Compound  Space group  Case  Functional  Remark  Surface energy [J/m2]
(1 0 0)-oriented Sr3In2Sn2 surface  Immm  thickness t = 11.4 Å  DFT (PBEsol)  -  0.8
(1 1 1)-oriented Ti6Sn2O surface  Fm-3m  thickness t = 4.8 Å  DFT (PBEsol)  -  1.8
(1 1 0)-oriented RhAuCuZn surface  F-43m  thickness t = 10.6 Å  DFT (PBEsol)  -  1.6
(1 0 0)-oriented Zr2AuGe2 surface  P4/mbm  thickness t = 10.2 Å  MS1  doubtful: it includes the strain energy of another functional's geometry  1.7
(0 1 0)-oriented PbCd2ZnSe4 surface  Cm  thickness t = 8.5 Å  PET-MAD-S 1.6 (machine-learned potential)  -  0.2
(1 0 1)-oriented manganese aluminum surface  I41/amd  thickness t = 9.9 Å  r2SCAN meta-GGA  doubtful: it includes the strain energy of another functional's geometry  2.2
(1 0 0)-oriented MgNi5 surface  Cmmm  thickness t = 10.7 Å  r2SCAN meta-GGA  -  2.1
(1 0 0)-oriented RbCuO2 surface  C2/c  thickness t = 15.9 Å  PBEsol+U+D3  doubtful: it includes the strain energy of another functional's geometry  0.7
(0 0 1)-oriented LaCrF6 surface  Fm-3m  thickness t = 8.4 Å  HSE06 hybrid DFT  -  0.5
MgZn3Se3Te  R3m  (11-20) surface, 10.3 Å film  DFT-LDA  doubtful: it includes the strain energy of another functional's geometry  0.5
(0 1 0)-oriented Sc6SiS5 surface  C2/m  thickness t = 11.0 Å  PET-OMAD-S (machine-learned potential)  -  1.2
IrSn2  Fm-3m  (311) surface, 5.7 Å film  DFT (PBEsol)  -  1.3
(0 0 1)-oriented Ag8Cu surface  P-1  thickness t = 12.2 Å  HSE06 hybrid DFT  doubtful: it includes the strain energy of another functional's geometry  0.9
(11-20)-oriented BaMgAsH surface  P3m1  thickness t = 6.8 Å  r2SCAN meta-GGA  -  0.8
(0 1 0)-oriented Rb2CaZn2Se4 surface  C2/m  thickness t = 8.2 Å  r²SCAN+rVV10  -  0.6
MnCo4  I4/m  (110) surface, 11.6 Å film  DFT-LDA  doubtful: it includes the strain energy of another functional's geometry  3.1
(0 1 0)-oriented FrHPo surface  Amm2  thickness t = 6.2 Å  DFT (PBEsol)  -  0.1
(11-20)-oriented Zr3TiAs4 surface  P3m1  thickness t = 9.3 Å  MACE-MPA-0 (machine-learned potential)  -  1.3
Ru2Co5  R-3m  (10-11) surface, 11.0 Å film  PET-OMat-S (machine-learned potential)  -  2.3
(1 1 0)-oriented ScNi5Al4 surface  P4/mmm  thickness t = 4.1 Å  DFT (PBEsol)  -  1.7
(0 0 1)-oriented rock-salt plutonium monoantimonide surface  -  thickness t = 6.2 Å  HSEsol  doubtful: it includes the strain energy of another functional's geometry  0.2
PtAu  Cmmm  (100) surface, 9.7 Å film  DFT (PBEsol)  -  2.1
AcZnPO  P4/nmm  (100) surface, 10.2 Å film  mBEEF  doubtful: it includes the strain energy of another functional's geometry  0.8
(10-10)-oriented AlSiO3 surface  P-31m  thickness t = 12.3 Å  SevenNet-l3i5 (machine-learned potential)  -  1.2